DFT results

HSE06-D3(BJ)//r²SCAN+rVV10 predicts that the etch step (*Si)SiF3 + H2O(g) → *SiH + SiF3(OH)(g) (H2O breaking the last Si-Si back bond; once the site has reacted with 2 HF) on H-terminated Si(110) (one H per surface Si atom) (1.25 nm² cell) (remark: r2SCAN+rVV10 missed its lab check on barriers; may include the relief of strain in an etched pit) has an E(TS) − E(adsorbed products) of 3.37 eV.

PBEsol ΔSCF on r²SCAN+rVV10 geometries predicts that an F atom (in FS; bonded to S) of reacted SF4 (split into FS (on Ru), F (on Al) and 2 × F (on Al and Ru)) on bare RuAl(110) (coverage 1.00 per nm²) (remark: not checked against measurements; other products may be lower) has a core-level shift (CLS) of F 1s, after addition of the surface's pre-adsorption work function, with respect to the mean over the distinct F atoms bound to S in the free SF4 molecule of -5.40 eV.

HSE06 gives a Sn-for-Hf substitution (SnHf) in m-hafnia (charge -1, spin 1/2, about C1 symmetry, nucleus: Sn with 6 O at 2.06 to 2.37 Å, part of the defect and with the most spin) (remark: this charge is never the stable one; the isotropic part lacks core polarization) a smallest-magnitude ¹¹⁹Sn A-tensor principal component of -25644 MHz, an intermediate-magnitude principal value of the ¹¹⁹Sn hyperfine tensor of -25653 MHz and a largest-magnitude principal value of the ¹¹⁹Sn hyperfine tensor of -25867 MHz.

PBE0-D3(BJ)/SMD//B3LYP-D4 predicts that the aqueous cleavage of the Si-H bond of Si(SiH3)(NH2)(OH)-H (a cluster model of silicon with nitrogen) by HF2⁻ (3 further explicit waters, etchant at 1 mol/L, associative path) (remark: this method missed its lab check; the change with temperature is unreliable; probably overstates the barrier, as another protonated group would leave first) has a log10 of the Eyring rate constant per bond (s⁻¹) at 80 °C and 1 M etchant of 1.4.

ωB97X-D3(BJ) gives gaseous VO(OiPr)⁻ (quartet, anion of: isopropoxooxovanadium) a zero-point vibrational energy of 2.718 eV.

rev-vdW-DF2 predicts that cyclopentadiene dehydrogenation (CpH* → (Cp)* + H*) on Ru(0001) has a C–H distance in the transition state, breaking bond of 1.49 Å, an absolute value of the transition-state imaginary frequency, frozen slab of 937 cm-1, a net atomic Bader charges summed over the adsorbate in the transition state of -0.34 e and a ZPE correction to the forward barrier of -0.13 eV.

r2SCAN predicts that an Au-for-Zr substitution (AuZr) in monoclinic zirconium dioxide (in its lowest form at each charge) (remark: not checked against measurements) has a relaxation volume ΔV_rel of the +2 charge state, Fermi energy at the valence band edge of -1.0 Å^3 and a defect relaxation volume in charge state +2 at EF = E_CBM of -0.8 Å^3.

B2GP-PLYP-D3(BJ)//ωB97X-D3(BJ) gives the gas-phase dissociative electron attachment e⁻ + GeCl2(PMe3) → GeCl2⁻ + PMe3 (remark: not checked against measurements) a thermodynamic threshold energy at 0 K of -0.20 eV.

HSE06 gives interstitial H (H_i) in beta-silicon nitride [P63/m] (net spin 1 μB at charge 0 and 0 μB at charge -1, in a metastable form at charge -1) (remark: one charge is never the lowest (negative U); such energies were too low in their lab check) an Eem^vert (e⁻ capture, initial q = 0) of 1.36 eV, a vertical optical transition energy for electron ionization at q = -1 of 5.02 eV, a vertical luminescence energy for valence-band hole capture, initial defect charge -1 of 0.75 eV and a vertical absorption energy for exciting a valence band electron to the defect at charge 0 of 4.41 eV.

optB88-vdW//rev-vdW-DF2 predicts that AlH(CH3)2* dissociation to AlH(CH3)* and CH3* on Al–Ni-terminated NiAl(110) with an adlayer of 12.8 Al atoms nm⁻² (0.94 nm² cell) (remark: the same calculation in rev-vdW-DF2 missed its lab check on clean surfaces' barriers; the surface itself rearranges) has an Ea from the adsorbed reactant of 0.29 eV, a transition-state energy referenced to the vapour-phase reactant of -1.14 eV and an ETS(covered) − ETS(clean), both relative to the gas phase of 0.15 eV.

PBEsol predicts that the band of the bend of OH bonded to Si (the higher in wavenumber of 2 such; one mode per cell) at the reacting site after the step O-HfCl3* + N2H4 → O-HfCl2(NHNH2)* + HCl (earlier: HfCl4 binds at O-H and loses Cl as HCl) on hydroxylated α-cristobalite SiO2(101) (single silanols, 4.9 OH/nm²) (1.6 nm² cell) (remark: not checked against measurements; the product may have lower forms) has an IIR per cell (E ⊥ surface) of 0.5 km/mol.

PBEsol predicts that vacancy-compensated Mg-doped Pca2₁ ZrO2, Mg on 3.12% of cation sites and vacancies on 1.56% of O sites (stress-free, one quasi-random Zr31MgO63 cell, uniform polarization reversal with the polar and spacer layers swapping roles) (remark: not checked against measurements) has a polarization reversal barrier of 40.4 meV per formula unit, an energy of the switched state relative to the initial state, with the dopant sites unchanged of 19.6 meV per formula unit and a ferroelectric polarization Ps along c, half of the total reversal 2P_s of 50.3 μC/cm².